When the reaction H* + H* → H2(g) (recombinative desorption) at neighbouring atoms of two dimers in one row (Si-H and Si-H) on H-terminated Si(001)-(2×1) with one Sn atom in the nearest equivalent surface site not bonded to the reaction site (surface supercell of 2.36 nm²) is calculated with ωB97M-V//r²SCAN+rVV10 (remark: r2SCAN+rVV10 missed its lab check on barriers), the Ea is 2.82 eV, the reverse activation barrier measured from the adsorbed final state is 0.16 eV and the overall activation energy, largest rise from any state to a later one, with desorption included is 2.82 eV.
We ran RPBE//r²SCAN+rVV10 on the reaction SiCl2(g) + Cl* → SiCl3* (insertion in a surface bond) at a surface Ge atom on Cl-covered Ge(111) (surface supercell of 1.25 nm²) (remark: not checked against measurements) and found that its activation energy with respect to the adsorbed reactant is 1.02 eV, its ETS − E(separated reactants) is 1.18 eV, its activation energy of the reverse reaction is 1.55 eV and its overall energy barrier (largest rise from any state to a later one) is 1.18 eV.
We ran RPBE//r²SCAN+rVV10 on the reaction N-H* + Hf(NMe2)4 → N-Hf(NMe2)3* + HNMe2 (first ligand exchange) on (10-10) surface of β-Si3N4 covered by 4.5 NH2 and 4.5 NH per nm² (surface supercell of 1.32 nm²) (remark: r2SCAN+rVV10 missed its lab check on barriers) and found that its activation energy with respect to the adsorbed reactant is 0.34 eV, its ETS − E(separated reactants) is 1.40 eV, its reverse activation barrier measured from the adsorbed final state is 0.74 eV and its overall activation energy, largest rise from any state to a later one, with desorption included is 1.40 eV.
When the reaction Si-O + HBr → Si-Br + H-O of one molecule with one Si-O bond in organosilicate glass (SiCOH) with two methyl groups to three Si (modelled as Si27C18O45H54) (at the bond with the lowest transition state found) is calculated with r²SCAN on r²SCAN+rVV10 geometries (remark: barely checked against measurements; the glass is a bond-switching model; probably about 0.2 eV too low, to judge by coupled cluster on molecules), the transition-state energy above the molecule's lowest state beside the bond is 0.86 eV.
We ran HSE06-D3(BJ)//r²SCAN+rVV10 on the reaction O-H* + HfCpCl3 → O-Hf(C5H5)Cl2* + HCl (HfCpCl3 = trichloro(cyclopentadienyl)hafnium) on Cu2O(100) with 5.6 bridging OH/nm² (model of native copper oxide) (supercell area of 1.43 nm²) (remark: r2SCAN+rVV10 missed its lab check on barriers; includes a rearrangement of the surface) and found that its energy barrier with respect to the adsorbed state is 0.71 eV.
We ran r²SCAN+rVV10 on the reaction phenol → OPh* + H* (by O-H scission) on bare Mo(110) slab (supercell area of 1.12 nm²) (remark: this method missed its lab check on barriers) and found that its energy barrier with respect to the adsorbed state is 0.36 eV and its energy of the transition state with respect to the separated reactants is -2.64 eV.
We ran RPBE//r²SCAN+rVV10 on the reaction O-SnMe3* + H2O → O-SnMe2(OH)* + CH4 (co-reactant's ligand exchange; following O-H* + SnMe4 → O-SnMe3* + CH4; the grafted Sn is bonded to one O of the surface) on amorphous InGaZnO4 with 6.9 OH per nm² (1.16 nm² cell) (remark: r2SCAN+rVV10 missed its lab check on barriers; a lower path may exist; one patch of a glass that a learned potential made) and found that its activation energy with respect to the adsorbed reactant is 0.83 eV, its ETS − E(separated reactants) is 0.96 eV, its reverse activation barrier measured from the adsorbed final state is 1.73 eV and its overall activation energy, largest rise from any state to a later one, with desorption included is 0.96 eV.
We ran rev-vdW-DF2//r²SCAN+rVV10 on the reaction NH3(g) → NH2* + H* (dissociative adsorption) at two bonded surface atoms (bare Si and bare Si) on Si(110) with H termination away from the reaction site (surface supercell of 1.25 nm²) (remark: r2SCAN+rVV10 missed its lab check on barriers) and found that its activation energy with respect to the adsorbed reactant is 1.01 eV, its ETS − E(separated reactants) is -0.42 eV and its activation energy of the reverse reaction is 1.83 eV.
We ran ωB97M-V//r²SCAN+rVV10 on the ligand transfer F* + SiHCl(CH3)2 → H* + SiFCl(CH3)2, which hands H to a top Ga atom (originally bonded to 3 F and 2 O) on fluorinated β-Ga2O3 (010) surface with an F coverage of 11.6 nm⁻² (cell area 1.37 nm²) (remark: r2SCAN+rVV10 missed its lab check on barriers; the surface is metastable, as it has a lower form) and found that its reaction barrier with respect to the adsorbed reactant is 0.54 eV, its ETS − E_separated reactants is -0.42 eV, its reverse reaction barrier with the products still adsorbed is 1.07 eV and its overall energy barrier, desorption included (largest energy rise from any state to any later state) is 0.98 eV.
When the reaction OH* + toluidine → C7H8N* + H2O (toluidine = p-toluidine) on amorphous SiO2 with 4.1 OH per nm² (1.45 nm² cell) is calculated with optB88-vdW//r²SCAN+rVV10 (remark: r2SCAN+rVV10 missed its lab check on barriers; one patch of a glass that a learned potential made; the slab has a lower form), the energy barrier with respect to the adsorbed state is 1.77 eV and the energy of the transition state with respect to the separated reactants is 0.40 eV.
We ran rev-vdW-DF2//r²SCAN+rVV10 on the reaction Ru(C6H6)(chd) → C12H13Ru* + H* (by C-H scission; Ru(C6H6)(chd) = (benzene)(1,3-cyclohexadiene)ruthenium) on amorphous WO3 with 4.1 × 10¹⁴ OH/cm² (model of W native oxide) (supercell area of 1.46 nm²) (remark: r2SCAN+rVV10 missed its lab check on barriers; a lower path may exist; one patch of a glass that a learned potential made) and found that its energy barrier with respect to the adsorbed state is 1.56 eV and its energy of the transition state with respect to the separated reactants is 0.69 eV.
When the reaction aniline → NHPh* + H* (by N-H scission) on bare Rh(111) slab (supercell area of 0.99 nm²) is calculated with rev-vdW-DF2//r²SCAN+rVV10 (remark: r2SCAN+rVV10 missed its lab check on barriers; its electronic state is in doubt; r2SCAN+rVV10's magnetism here may be an artefact), the energy barrier with respect to the adsorbed state is 1.07 eV and the energy of the transition state with respect to the separated reactants is -1.77 eV.
When the reaction AsH3(g) → AsH2* + H* (dissociative adsorption) at the two atoms of one dimer (bare Si and bare Si) on clean Ge(001)-(2×1) with a top layer of Si (surface supercell of 2.56 nm²) is calculated with r²SCAN+rVV10 (remark: this method missed its lab check on barriers), the activation energy with respect to the adsorbed reactant is 0.52 eV, the ETS − E(separated reactants) is -0.45 eV and the activation energy of the reverse reaction is 2.09 eV.
We ran rev-vdW-DF2//r²SCAN+rVV10 on the reaction O-H* + HfCp(NMe2)3 → O-Hf(NMe2)3* + CpH (HfCp(NMe2)3 = (cyclopentadienyl)tris(dimethylamido)hafnium) on amorphous HfO2 with 6.7 OH per nm² (1.19 nm² cell) (remark: r2SCAN+rVV10 missed its lab check on barriers; a higher saddle may lie on the way; crowded by its periodic images; includes a rearrangement of the surface; one patch of a glass that a learned potential made; other bonds change too) and found that its energy barrier with respect to the adsorbed state is 1.00 eV.
We ran RPBE//r²SCAN+rVV10 on the reaction Ru(dmbd)(CO)3 → C9H9O3Ru* + H* (dissociative adsorption; dmbd = 2,3-dimethylbutadiene) on uncovered Pt(111) surface (surface supercell of 1.07 nm²) (remark: r2SCAN+rVV10 missed its lab check on barriers; a higher saddle may lie on the way; its electronic state is in doubt) and found that its activation energy with respect to the adsorbed reactant is 1.30 eV, its ETS − E(separated reactants) is 1.38 eV, its activation energy of the reverse reaction is 0.87 eV and its overall energy barrier (largest rise from any state to a later one) is 1.38 eV.
We ran r²SCAN on r²SCAN+rVV10 geometries on the reaction P-O + H2O → P-OH + H-O of one molecule with one P-O bond in phosphosilicate glass (P/Si molar ratio 0.125, simulated as Si32P4O74) (3 typical bonds, averaged) (remark: barely checked against measurements; the glass is a bond-switching model; probably about 0.2 eV too low, to judge by coupled cluster on molecules; the H passes by way of another atom; at some sites a higher saddle may lie on the way; at some sites it includes the molecule's move from another atom, where it may react more easily) and found that its transition-state energy above the molecule's lowest state beside the bond is 1.76 eV.
When the reaction Mo(cht)(CO)3 → Mo(cht)(CO)2* + CO* (Mo(cht)(CO)3 = tricarbonyl(cycloheptatriene)molybdenum) on clean C54-TiSi2(001) (supercell area of 1.57 nm²) is calculated with rev-vdW-DF2//r²SCAN+rVV10 (remark: r2SCAN+rVV10 missed its lab check on barriers; a lower, reacted state exists; a structure isn't fully relaxed; includes a rearrangement of the surface; its electronic state is in doubt; other bonds change too; the adsorbed molecule has a nearly broken bond; the slab has a lower form), the energy barrier with respect to the adsorbed state is 0.27 eV.
We ran RPBE//r²SCAN+rVV10 on the ligand transfer F* + Al(CH3)3 → CH3* + AlF(CH3)2, which hands CH3 to the added Al atom (originally bonded to 5 F) on (01-12) face of α-AlF3 after addition of one AlF3 formula unit (cell area 1.92 nm²) (remark: r2SCAN+rVV10 missed its lab check on barriers; a higher saddle may lie on the way; much of the barrier may be the way back from a partly reacted state; the barrier may be largely the molecule's release from another site) and found that its reaction barrier with respect to the adsorbed reactant is 0.86 eV, its ETS − E_separated reactants is 0.28 eV, its reverse reaction barrier with the products still adsorbed is 1.59 eV and its overall energy barrier, desorption included (largest energy rise from any state to any later state) is 0.96 eV.
We ran rev-vdW-DF2//r²SCAN+rVV10 on the reaction EtOH → OEt* + H* (by O-H scission; EtOH = ethanol) on hydroxylated monoclinic ZrO2(-111), with 4.5 bridging OH per nm² (1.33 nm² cell) (remark: r2SCAN+rVV10 missed its lab check on barriers; a lower path may exist; includes a rearrangement of the surface) and found that its energy barrier with respect to the adsorbed state is 0.50 eV.
When the reaction SiH3* + H* → SiH2* + H2(g) (elimination from an adsorbed fragment; the group's H leaves with the other site's H, and its Si atom bonds to that site) at an atom of a step's edge and a top atom bonded to it (Si-SiH3 and C-H) on bilayer-stepped 4H-SiC(000-1), otherwise H-saturated (surface supercell of 2.62 nm²) is calculated with HSE06-D3(BJ)//r²SCAN+rVV10 (remark: not checked against measurements), the Ea is 3.83 eV and the reverse activation barrier measured from the adsorbed final state is 1.73 eV.
We ran HSE06-D3(BJ)//r²SCAN+rVV10 on the reaction O-H* + MoCl5 → O-MoCl4* + HCl at a full inhibitor layer of aniline (bound by aniline + OH* → C6H6N* + H2O; 4.5 per nm²) on amorphous Al2O3 with 7.2 OH/nm² (supercell area of 1.11 nm²) (remark: not checked against measurements; from a constrained structure, not a true saddle; its electronic state is in doubt; one patch of a glass that a learned potential made; the slab has a lower form) and found that its energy barrier with respect to the adsorbed state is 3.77 eV.
We ran HSE06-D3(BJ)//r²SCAN+rVV10 on the reaction NH3(g) → NH2* + H* (dissociative adsorption; NH2 goes to the Ga atom and H to the N atom) at two bonded surface atoms (bare Ga and bare N) on bare GaN(11-20) surface (surface supercell of 1.14 nm²) (remark: r2SCAN+rVV10 missed its lab check on barriers) and found that its activation energy with respect to the adsorbed reactant is 1.39 eV, its ETS − E(separated reactants) is -0.36 eV and its activation energy of the reverse reaction is 1.03 eV.
We ran rev-vdW-DF2//r²SCAN+rVV10 on the reaction Mo(MeCp)(CO)2(NO) → Mo(MeCp)(CO)(NO)* + CO* (Mo(MeCp)(CO)2(NO) = dicarbonyl(methylcyclopentadienyl)(nitrosyl)molybdenum) on bare Ru(0001) slab (supercell area of 1.01 nm²) (remark: r2SCAN+rVV10 missed its lab check on barriers; a structure isn't fully relaxed) and found that its energy barrier with respect to the adsorbed state is 0.50 eV and its energy of the transition state with respect to the separated reactants is -3.79 eV.
When the reaction BuSH → SBu* + H* (by S-H scission, on the surface's metal atoms; BuSH = butanethiol) on bare TiN(100) (1.16 nm² cell) is calculated with r²SCAN+rVV10 (remark: this method missed its lab check on barriers; a structure isn't fully relaxed), the energy barrier with respect to the adsorbed state is 0.66 eV and the energy of the transition state with respect to the separated reactants is -0.40 eV.
When the reaction Si-O + H2O → Si-OH + H-O of one molecule with one Si-O bond in amorphous SiOCN with 11% H (modelled as Si40O40N18C10H14) (at the bond with the lowest transition state found) is calculated with PBE0-D3(BJ) on r²SCAN+rVV10 geometries (remark: barely checked against measurements; the glass is a bond-switching model; probably about 0.2 eV too low, to judge by coupled cluster on molecules), the transition-state energy above the molecule's lowest state beside the bond is 0.92 eV.
When the reaction Ru(tmm)(CO)3 → Ru(tmm)(CO)2* + CO* (Ru(tmm)(CO)3 = tricarbonyl(trimethylenemethane)ruthenium) on bare Co(0001) (0.84 nm² cell) is calculated with optB88-vdW//r²SCAN+rVV10 (remark: r2SCAN+rVV10 missed its lab check on barriers; the adsorbed molecule has a nearly broken bond), the energy barrier with respect to the adsorbed state is 0.32 eV.
We ran r²SCAN+rVV10 on the reaction Ru(EtCp)(dmpd) → Ru(EtCp)* + dmpd* (Ru(EtCp)(dmpd) = (2,4-dimethylpentadienyl)(ethylcyclopentadienyl)ruthenium) on bare Cu(111) slab (supercell area of 0.88 nm²) (remark: this method missed its lab check on barriers; a higher saddle may lie on the way; a structure isn't fully relaxed; crowded by its periodic images; the saddle covers only part of the step) and found that its energy barrier with respect to the adsorbed state is 1.38 eV and its energy of the transition state with respect to the separated reactants is 0.22 eV.
We ran r²SCAN+rVV10 on the reaction SiH2Cl2(g) → SiH2Cl* + Cl* (dissociative adsorption) at the two atoms of one dimer (bare Si and bare Si) on otherwise hydrogen-covered Si0.75Ge0.25(001)-(2×1) surface, epitaxially strained to the Si lattice parameter (−1.0%) (surface supercell of 2.36 nm²) (remark: this method missed its lab check on barriers; one random arrangement of the alloy) and found that its activation energy with respect to the adsorbed reactant is 0.06 eV, its ETS − E(separated reactants) is -0.32 eV, its activation energy of the reverse reaction is 2.06 eV and its overall energy barrier (largest rise from any state to a later one) is 0.06 eV.
When the etch step *Au + *F → AuF(g) (the Au is an adatom, and takes F from the terrace) on Au(111) with 0.9 F/nm² on the terrace (cell area 1.16 nm²) is calculated with rev-vdW-DF2//r²SCAN+rVV10 (remark: not checked against measurements; a higher saddle may lie on the way), the Ea is 0.03 eV, the reverse reaction barrier with the products still adsorbed is 0.15 eV and the overall energy barrier, desorption included (largest energy rise from any state to any later state) is 2.31 eV.
When the reaction Hacac → C5H7O2* + H* (Hacac = acetylacetone (enol)) on AlN(0001) with θ(NH2) = 0.75 and θ(NH3) = 0.25 per top-layer Al atom (supercell area of 1.00 nm²) is calculated with r²SCAN+rVV10 (remark: this method missed its lab check on barriers; from a constrained structure, not a true saddle; the polar slab has an unscreened field), the energy barrier with respect to the adsorbed state is 0.60 eV and the energy of the transition state with respect to the separated reactants is -0.03 eV.